DFT results

crystal	system	method	remark	infrared intensity per cell for polarization perpendicular to the surface [km/mol]
hydroxylated α-cristobalite SiO$_{2}$(101) (single silanols, 4.9 OH/nm²)	band of the bend of MoH bonded to three Cl and O (one mode per cell) at the reacting site after the step O-MoCl4* + SiH4 → O-MoHCl3* + SiH3Cl (earlier: MoCl5 binds at O-H and loses Cl as HCl), supercell cross-section 1.6 nm²	rev-vdW-DF2	not checked against measurements; the product may have lower forms	0.1
Ru(0001) (clean)	band of the antisymmetric C-H stretch of CH3 bonded to N (2 modes per cell) at the reacting site after the step SiMe3* → SiMe2* + Me* (earlier: SiMe3(NMe2) dissociates at its bond to NMe2), supercell cross-section 1.0 nm²	r2SCAN+rVV10	not checked against measurements; the product may have lower forms	4.9
β-Si$_{3}$N$_{4}$(0001) with NH$_{2}$ and NH coverages of 6.0 and 6.0 nm⁻²	band of the twist of NH2 bonded to Hf and Si (mixed with the rock of NH2 bonded to Hf and Si; Si-N stretch of NH2 bonded to Si; the 2nd highest in wavenumber of 3 such; one mode per cell) at the reacting site after the step N-H* + HfBr4 → N-HfBr3* + HBr, supercell cross-section 1.5 nm²	rev-vdW-DF2	not checked against measurements; the product may have lower forms	8.5
Si(100)-(2×1), with one H on each dimer atom	band of the bend of CH bonded to two C (the lower in wavenumber of 2 such; 2 modes per cell) at the reacting site after the step Si-H* + Ir(acac)3 → Si-Ir(acac)2* + Hacac, 1.2 nm² cell	rev-vdW-DF2	not checked against measurements; the product may have lower forms	17